diamond cubic silicon (Fd-3m), complex of interstitial Fe and substitutional Sn (Feᵢ–Sn_Si), charge +1, spin 3/2, about C2v symmetry, nucleus: Si with 4 Si at 2.35 to 2.39 Å and 1 Fe at 2.79 Å, 2.79 Å from the atom with the most spin by DFT-HSE06 (remark: the isotropic part lacks core polarization) → principal ²⁹Si hyperfine value (smallest in size) -1.96 MHz, principal ²⁹Si hyperfine value (middle in size) -3.96 MHz, principal ²⁹Si hyperfine value (largest in size) -4.63 MHz
4H-silicon carbide, complex of a vacant Si site and a C-on-Si antisite (Va_Si–C_Si), 4H polytype, charge -1, spin 3/2, on the hexagonal site of Si and the quasi-cubic site of Si, about Cs symmetry, nucleus: Si with 4 C at 1.82 to 1.90 Å, 3.79 Å from the atom with the most spin, mean of 2 alike by DFT-HSE06 (remark: the isotropic part lacks core polarization) → principal ²⁹Si hyperfine value (smallest in size) 9.78 MHz, principal ²⁹Si hyperfine value (middle in size) 10.3 MHz, principal ²⁹Si hyperfine value (largest in size) 10.5 MHz